DFT results

Calculations on calcium cobalt germanide (Ca3Co4Ge4) (space group #217) with DFT (r2SCAN) (remark: metallic, and in good metals electrons carry most of the heat) yield a bulk/shear modulus ratio of 1.72, a longitudinal wave velocity of 5.10 km/s, a shear wave velocity of 2.92 km/s, an average sound speed v_avg of 3.24 km/s, a Debye temp. of 372 K and a minimum lattice thermal conductivity κ_min of 0.90 W/m-K.

Calculations on BaAgAs (space group P-6m2) with r2SCAN+rVV10 yield a bulk/shear modulus ratio of 1.61, a longitudinal wave velocity of 3.88 km/s, a shear wave velocity of 2.26 km/s, an average sound speed v_avg of 2.51 km/s, a Debye temp. of 248 K and a minimum lattice thermal conductivity κ_min of 0.52 W/m-K.

With DFT (r2SCAN), we obtain for α-GaO(OH) (space group #62) a bulk/shear modulus ratio of 1.70, a longitudinal wave velocity of 6.94 km/s, a shear wave velocity of 3.99 km/s, an average sound speed v_avg of 4.43 km/s, a Debye temp. of 654 K and a minimum lattice thermal conductivity κ_min of 2.0 W/m-K.

Calculations on strontium niobium sulfide (SrNb3S6) (space group #193) with DFT (r2SCAN) (remark: metallic, and in good metals electrons carry most of the heat) yield a bulk/shear modulus ratio of 1.68, a longitudinal wave velocity of 5.32 km/s, a shear wave velocity of 3.07 km/s, an average sound speed v_avg of 3.40 km/s, a Debye temp. of 360 K and a minimum lattice thermal conductivity κ_min of 0.80 W/m-K.

Calculations on hexagonal Li2O2 (space group #194) with DFT (r2SCAN) yield a bulk/shear modulus ratio of 1.42, a longitudinal wave velocity of 8.12 km/s, a shear wave velocity of 4.90 km/s, an average sound speed v_avg of 5.41 km/s, a Debye temp. of 807 K and a minimum lattice thermal conductivity κ_min of 2.5 W/m-K.

With DFT (r2SCAN), we obtain for La2AgZn intermetallic (space group #123) (remark: metallic, and in good metals electrons carry most of the heat) a bulk/shear modulus ratio of 2.40, a longitudinal wave velocity of 3.36 km/s, a shear wave velocity of 1.74 km/s, an average sound speed v_avg of 1.95 km/s, a Debye temp. of 193 K and a minimum lattice thermal conductivity κ_min of 0.42 W/m-K.

Calculations on K2TiSi3O9 (space group #146) with DFT (r2SCAN) yield a bulk/shear modulus ratio of 1.14, a longitudinal wave velocity of 6.26 km/s, a shear wave velocity of 3.98 km/s, an average sound speed v_avg of 4.38 km/s, a Debye temp. of 536 K and a minimum lattice thermal conductivity κ_min of 1.3 W/m-K.

With DFT (r2SCAN), we obtain for MgRuZn4 intermetallic (space group #71) (remark: metallic, and in good metals electrons carry most of the heat) a bulk/shear modulus ratio of 1.70, a longitudinal wave velocity of 5.31 km/s, a shear wave velocity of 3.05 km/s, an average sound speed v_avg of 3.39 km/s, a Debye temp. of 417 K and a minimum lattice thermal conductivity κ_min of 1.1 W/m-K.

With DFT (r2SCAN), we obtain for lanthanum cobalt arsenide (La2Co3As4) (space group #115) (remark: metallic, and in good metals electrons carry most of the heat) a bulk/shear modulus ratio of 1.62, a longitudinal wave velocity of 5.06 km/s, a shear wave velocity of 2.94 km/s, an average sound speed v_avg of 3.27 km/s, a Debye temp. of 367 K and a minimum lattice thermal conductivity κ_min of 0.87 W/m-K.

Calculations on Sr2AsH (space group #14) with r2SCAN+rVV10 yield a bulk/shear modulus ratio of 1.56, a longitudinal wave velocity of 4.16 km/s, a shear wave velocity of 2.45 km/s, an average sound speed v_avg of 2.71 km/s, a Debye temp. of 273 K and a minimum lattice thermal conductivity κ_min of 0.58 W/m-K.

With DFT (r2SCAN), we obtain for Ni6Ge2Sb (space group #189) (remark: metallic, and in good metals electrons carry most of the heat) a bulk/shear modulus ratio of 3.00, a longitudinal wave velocity of 5.17 km/s, a shear wave velocity of 2.49 km/s, an average sound speed v_avg of 2.79 km/s, a Debye temp. of 358 K and a minimum lattice thermal conductivity κ_min of 1.0 W/m-K.

With DFT (r2SCAN), we obtain for Y4ZnN3 (space group P63/mmc) (remark: metallic, and in good metals electrons carry most of the heat) a bulk/shear modulus ratio of 1.67, a longitudinal wave velocity of 5.95 km/s, a shear wave velocity of 3.43 km/s, an average sound speed v_avg of 3.81 km/s, a Debye temp. of 440 K and a minimum lattice thermal conductivity κ_min of 1.1 W/m-K.

With DFT (r2SCAN), we obtain for Y3Pd2Au3 intermetallic (space group #189) (remark: metallic, and in good metals electrons carry most of the heat) a bulk/shear modulus ratio of 2.94, a longitudinal wave velocity of 3.71 km/s, a shear wave velocity of 1.80 km/s, an average sound speed v_avg of 2.02 km/s, a Debye temp. of 217 K and a minimum lattice thermal conductivity κ_min of 0.53 W/m-K.

Calculations on Ti2Ta3Al3 intermetallic (space group #47) with DFT (r2SCAN) (remark: metallic, and in good metals electrons carry most of the heat) yield a bulk/shear modulus ratio of 2.27, a longitudinal wave velocity of 5.17 km/s, a shear wave velocity of 2.72 km/s, an average sound speed v_avg of 3.04 km/s, a Debye temp. of 355 K and a minimum lattice thermal conductivity κ_min of 0.90 W/m-K.

Calculations on BaSrCa2 (space group F-43m) with DFT (r2SCAN) (remark: metallic, and in good metals electrons carry most of the heat) yield a bulk/shear modulus ratio of 1.53, a longitudinal wave velocity of 3.15 km/s, a shear wave velocity of 1.86 km/s, an average sound speed v_avg of 2.06 km/s, a Debye temp. of 166 K and a minimum lattice thermal conductivity κ_min of 0.28 W/m-K.

Calculations on Mg4Pt3Au intermetallic (space group #123) with DFT (r2SCAN) (remark: metallic, and in good metals electrons carry most of the heat) yield a bulk/shear modulus ratio of 2.23, a longitudinal wave velocity of 4.15 km/s, a shear wave velocity of 2.20 km/s, an average sound speed v_avg of 2.46 km/s, a Debye temp. of 291 K and a minimum lattice thermal conductivity κ_min of 0.75 W/m-K.

Calculations on Sc3ZrNi2 (space group Pmc21) with DFT (r2SCAN) (remark: metallic, and in good metals electrons carry most of the heat) yield a bulk/shear modulus ratio of 3.06, a longitudinal wave velocity of 5.04 km/s, a shear wave velocity of 2.40 km/s, an average sound speed v_avg of 2.70 km/s, a Debye temp. of 303 K and a minimum lattice thermal conductivity κ_min of 0.78 W/m-K.

Calculations on Ge2VF8 (space group #2) with r2SCAN+U+rVV10 yield a bulk/shear modulus ratio of 1.84, a longitudinal wave velocity of 2.81 km/s, a shear wave velocity of 1.58 km/s, an average sound speed v_avg of 1.75 km/s, a Debye temp. of 213 K and a minimum lattice thermal conductivity κ_min of 0.55 W/m-K.

Calculations on Ta6NbIr (space group Cmmm) with DFT (r2SCAN) (remark: metallic, and in good metals electrons carry most of the heat) yield a bulk/shear modulus ratio of 3.82, a longitudinal wave velocity of 4.24 km/s, a shear wave velocity of 1.87 km/s, an average sound speed v_avg of 2.11 km/s, a Debye temp. of 243 K and a minimum lattice thermal conductivity κ_min of 0.66 W/m-K.

Calculations on BeSb2 (space group C2/c) with r2SCAN+rVV10 yield a bulk/shear modulus ratio of 1.53, a longitudinal wave velocity of 4.45 km/s, a shear wave velocity of 2.63 km/s, an average sound speed v_avg of 2.92 km/s, a Debye temp. of 294 K and a minimum lattice thermal conductivity κ_min of 0.62 W/m-K.

Calculations on La2ZnIn (space group Fm-3m) with DFT (r2SCAN) (remark: metallic, and in good metals electrons carry most of the heat) yield a bulk/shear modulus ratio of 2.40, a longitudinal wave velocity of 3.41 km/s, a shear wave velocity of 1.76 km/s, an average sound speed v_avg of 1.97 km/s, a Debye temp. of 191 K and a minimum lattice thermal conductivity κ_min of 0.41 W/m-K.

With DFT (r2SCAN), we obtain for elpasolite Rb2NaAlF6 (space group #225) a bulk/shear modulus ratio of 1.68, a longitudinal wave velocity of 4.80 km/s, a shear wave velocity of 2.76 km/s, an average sound speed v_avg of 3.07 km/s, a Debye temp. of 378 K and a minimum lattice thermal conductivity κ_min of 0.98 W/m-K.

With DFT (r2SCAN), we obtain for V2W3Al (space group C2/m) (remark: metallic, and in good metals electrons carry most of the heat) a bulk/shear modulus ratio of 2.52, a longitudinal wave velocity of 5.30 km/s, a shear wave velocity of 2.70 km/s, an average sound speed v_avg of 3.03 km/s, a Debye temp. of 366 K and a minimum lattice thermal conductivity κ_min of 0.98 W/m-K.

With DFT (r2SCAN), we obtain for Al3O3N (space group #62) a bulk/shear modulus ratio of 1.58, a longitudinal wave velocity of 10.8 km/s, a shear wave velocity of 6.31 km/s, an average sound speed v_avg of 7.00 km/s, a Debye temp. of 999 K and a minimum lattice thermal conductivity κ_min of 3.0 W/m-K.

With DFT (r2SCAN), we obtain for calcium vanadium oxide (CaV2O6) (space group #12) a bulk/shear modulus ratio of 1.43, a longitudinal wave velocity of 5.80 km/s, a shear wave velocity of 3.49 km/s, an average sound speed v_avg of 3.86 km/s, a Debye temp. of 498 K and a minimum lattice thermal conductivity κ_min of 1.3 W/m-K.

With DFT (r2SCAN), we obtain for calcium lanthanum sulfide (CaLa2S4) (space group #122) a bulk/shear modulus ratio of 1.89, a longitudinal wave velocity of 5.05 km/s, a shear wave velocity of 2.81 km/s, an average sound speed v_avg of 3.13 km/s, a Debye temp. of 325 K and a minimum lattice thermal conductivity κ_min of 0.72 W/m-K.

Calculations on Ca2MgPd3Sb4 (space group P-4m2) with DFT (r2SCAN) (remark: metallic, and in good metals electrons carry most of the heat) yield a bulk/shear modulus ratio of 3.84, a longitudinal wave velocity of 3.96 km/s, a shear wave velocity of 1.74 km/s, an average sound speed v_avg of 1.96 km/s, a Debye temp. of 205 K and a minimum lattice thermal conductivity κ_min of 0.51 W/m-K.

With DFT (r2SCAN), we obtain for yttrium vanadium boride (Y2VB6) (space group #191) (remark: metallic, and in good metals electrons carry most of the heat) a bulk/shear modulus ratio of 1.15, a longitudinal wave velocity of 8.70 km/s, a shear wave velocity of 5.52 km/s, an average sound speed v_avg of 6.07 km/s, a Debye temp. of 820 K and a minimum lattice thermal conductivity κ_min of 2.3 W/m-K.

Calculations on TiNb2Zn intermetallic (space group #99) with DFT (r2SCAN) (remark: metallic, and in good metals electrons carry most of the heat) yield a bulk/shear modulus ratio of 2.77, a longitudinal wave velocity of 5.16 km/s, a shear wave velocity of 2.55 km/s, an average sound speed v_avg of 2.86 km/s, a Debye temp. of 333 K and a minimum lattice thermal conductivity κ_min of 0.87 W/m-K.

With DFT (r2SCAN), we obtain for Zr3MnN (space group Cmcm) (remark: metallic, and in good metals electrons carry most of the heat) a bulk/shear modulus ratio of 1.57, a longitudinal wave velocity of 5.80 km/s, a shear wave velocity of 3.41 km/s, an average sound speed v_avg of 3.77 km/s, a Debye temp. of 435 K and a minimum lattice thermal conductivity κ_min of 1.0 W/m-K.

Calculations on Zr3RhPt2Al3 intermetallic (space group #189) with DFT (r2SCAN) (remark: metallic, and in good metals electrons carry most of the heat) yield a bulk/shear modulus ratio of 2.99, a longitudinal wave velocity of 5.17 km/s, a shear wave velocity of 2.49 km/s, an average sound speed v_avg of 2.80 km/s, a Debye temp. of 320 K and a minimum lattice thermal conductivity κ_min of 0.83 W/m-K.

With DFT (r2SCAN), we obtain for titanium tungsten carbide (Ti2W2C3) (space group #12) (remark: metallic, and in good metals electrons carry most of the heat) a bulk/shear modulus ratio of 1.58, a longitudinal wave velocity of 6.77 km/s, a shear wave velocity of 3.97 km/s, an average sound speed v_avg of 4.40 km/s, a Debye temp. of 584 K and a minimum lattice thermal conductivity κ_min of 1.6 W/m-K.